Calculated properties

When Hf₂ZrSe₆ [P3̄m1] (-1.2% biaxial strain in the (0001) plane) is calculated with PBE+D3(BJ), the E_strained − E_unstrained is 3.350 meV/atom and the avg. in-plane stress (+ = tension) is -1.744 GPa.

When silicon dioxide (SiO₂) [Pna2₁] (-1.5% biaxial strain in the (001) plane) is calculated with vdW-DF2, the E_strained − E_unstrained is 1.538 meV/atom and the avg. in-plane stress (+ = tension) is -1.103 GPa.

When LiCaAlP₂ [Pmmm] (-2.25% biaxial strain in the (001) plane) is calculated with PET-MAD-S 1.6 (machine-learned potential), the E_strained − E_unstrained is 4.470 meV/atom and the avg. in-plane stress (+ = tension) is -1.349 GPa.

When SnSiGeO₆ [P1] (+0.8% biaxial strain in the (010) plane) is calculated with MACE-MPA-0 (machine-learned potential), the E_strained − E_unstrained is 0.372 meV/atom and the avg. in-plane stress (+ = tension) is 0.477 GPa.

When a sheet of ZrSSe (+1% biaxial strain in its plane) is calculated with DFT (PBE), the E_strained − E_unstrained is 2.180 meV/atom and the mean in-plane 2D stress (positive = tensile) is 0.833 N/m.

We ran r2SCAN+rVV10 on half-Heusler ScPdSb [F4̄3m] (+2.25% biaxial strain in the (110) plane) and found that its E_strained − E_unstrained is 12.24 meV/atom and its avg. in-plane stress (+ = tension) is 4.062 GPa.

We ran MACE-MPA-0 (machine-learned potential) on HfTiO4 [P21212] (+3% shear strain between [100] and [010]) and found that its E_strained − E_unstrained is 3.355 meV/atom and its shear stress τ is 3.114 GPa.

When BST 50/50 (BaSrTi₂O₆) [R3m] (-3% biaxial strain in the (0001) plane) is calculated with PET-MAD-S 1.6 (machine-learned potential), the E_strained − E_unstrained is 24.86 meV/atom and the avg. in-plane stress (+ = tension) is -11.37 GPa.

When Zr2TiSnS8 [C2/m] (+0.8% biaxial strain in the (100) plane) is calculated with PET-MAD-S 1.6 (machine-learned potential), the E_strained − E_unstrained is 0.655 meV/atom and the avg. in-plane stress (+ = tension) is 0.577 GPa.

We ran CHGNet 0.3.0 (machine-learned potential) on a free-standing 2D crystal of HfSnSe₄ (-1% biaxial strain in its plane) and found that its E_strained − E_unstrained is 0.649 meV/atom and its mean in-plane 2D stress (positive = tensile) is -0.274 N/m.

We ran r2SCAN+rVV10 on cesium hexaiodoplatinate (Cs₂PtI₆) [Fm3̄m] (+1.6% biaxial strain in the (111) plane) and found that its E_strained − E_unstrained is 1.732 meV/atom and its avg. in-plane stress (+ = tension) is 0.434 GPa.

We ran MACE-MPA-0 (machine-learned potential) on Bi₂RuFeO₆ [R3] (+2% biaxial strain in the (0001) plane) (remark: doubtful: the reference from which the result counts may be unsound) and found that its E_strained − E_unstrained is 0.201 meV/atom.

When MgZn₂HgSe₄ [Pmm2] (+1% biaxial strain in the (001) plane) is calculated with PBE+D3(BJ), the E_strained − E_unstrained is 0.752 meV/atom and the avg. in-plane stress (+ = tension) is 0.477 GPa.

When zinc-blende cadmium(II) telluride (+1% uniaxial strain along [111]) is calculated with r2SCAN+SOC, the E_strained − E_unstrained is 0.568 meV/atom and the uniaxial normal stress (compression negative) is 0.514 GPa.

We ran PET-OMAD-S (machine-learned potential) on ordered Mg₀.₇₅Zn₀.₂₅O [P4/mmm] (-1.5% uniaxial strain along [001]) and found that its E_strained − E_unstrained is 1.618 meV/atom and its uniaxial normal stress (compression negative) is -3.707 GPa.

When CdZnSSe [P3m1] (+2% biaxial strain in the (0001) plane, other dimensions held) is calculated with PBEsol+U, the E_strained − E_unstrained is 6.909 meV/atom and the avg. in-plane stress (+ = tension) is 2.360 GPa.